Crystal, Symmetry, Theory, Result
BaSrCuAsO, Cm, SevenNet-0+D3(BJ) (machine-learned potential), arithmetic mean of the Voigt and Reuss shear moduli 23.81 GPa; E_Hill 60.84 GPa; maximum zone-centre vibrational frequency of the computational cell 384.2 cm⁻¹; νH 0.278; longitudinal sound speed in the polycrystalline material 3.703 km/s; transverse wave speed cT in a polycrystalline solid 2.054 km/s
Nb4Si2BC, P312, MACE-MPA-0 (machine-learned potential), arithmetic mean of the Voigt and Reuss shear moduli 81.25 GPa; E_Hill 206.9 GPa; elastic stiffness c11 212.9 GPa; elastic stiffness c12 77.89 GPa; elastic stiffness c13 140.7 GPa; elastic stiffness c33 283.8 GPa